Computed values

MgCuZn (space group Imma), +3% uniaxial strain along [100] by DFT (PBEsol) → mean density of states in a window of roughly ±0.2 eV centred on E$_F$ 0.252 states/eV per atom, uniaxial stress (+ tensile, − compressive) 4.396 GPa
RuCoNiSi$_6$ (space group P3m1, No. 156) by BLYP → mean density of states in a window of roughly ±0.2 eV centred on E$_F$ 0.361 states/eV per atom
TaNb$_2$C$_3$ (space group Immm, No. 71), keeping the TaNb$_2$N$_3$ lattice by DFT (PBE) → mean density of states in a window of roughly ±0.2 eV centred on E$_F$ 0.323 states/eV per atom
BaMnPbBi (space group Imm2, No. 44), +3.6% uniaxial strain parallel to [001] by DFT (PBEsol) → mean density of states in a window of roughly ±0.2 eV centred on E$_F$ 0.570 states/eV per atom, largest single-site spin moment (m$_{max}$) 3.960 μ_B
Co$_4$Al$_3$Si (space group R3, No. 146), +1.6% (0001) biaxial strain, out-of-plane dimension fixed by DFT (PBE) → mean density of states in a window of roughly ±0.2 eV centred on E$_F$ 0.775 states/eV per atom, spin polarization near E$_F$ -5.57 %, largest single-site spin moment (m$_{max}$) 0.517 μ_B, E$_{strain}$ 6.767 meV per atom, average in-plane stress (σ$_{xx}$ + σ$_{yy}$)/2 (tensile > 0) 5.831 GPa
Ga2NP (space group R3m), at 3 GPa by DFT (r2SCAN) → mean density of states in a window of roughly ±0.2 eV centred on E$_F$ 0.059 states/eV per atom
TaVN$_2$ (space group Pmm2, No. 25), -3% uniaxial strain parallel to [100] by revPBE → mean density of states in a window of roughly ±0.2 eV centred on E$_F$ 0.116 states/eV per atom, E$_{strain}$ 22.97 meV per atom, uniaxial stress (+ tensile, − compressive) -24.75 GPa
Ni$_3$N (space group P6$_3$22, No. 182), (0001) biaxial strain, ε = +1% by PBE+rVV10L → mean density of states in a window of roughly ±0.2 eV centred on E$_F$ 0.584 states/eV per atom, E$_{strain}$ 1.561 meV per atom, average in-plane stress (σ$_{xx}$ + σ$_{yy}$)/2 (tensile > 0) 2.568 GPa
Mo2N (space group R-3m) by SCAN → mean density of states in a window of roughly ±0.2 eV centred on E$_F$ 0.530 states/eV per atom, Fermi velocity averaged over the Fermi surface 4.190 10⁵ m/s
CoNi3Ge2Si2 (space group P4mm), +0.8% uniaxial strain along [001] by DFT (PBEsol) → mean density of states in a window of roughly ±0.2 eV centred on E$_F$ 0.220 states/eV per atom, E$_{strain}$ 0.667 meV per atom, uniaxial stress (+ tensile, − compressive) 2.256 GPa
Mo$_3$NbC$_3$Si (space group Immm, No. 71) by DFT (PBE) → mean density of states in a window of roughly ±0.2 eV centred on E$_F$ 0.723 states/eV per atom
MgCu$_4$S$_5$ (space group I$\bar{4}$, No. 82) by DFT (PBEsol) → mean density of states in a window of roughly ±0.2 eV centred on E$_F$ 0.711 states/eV per atom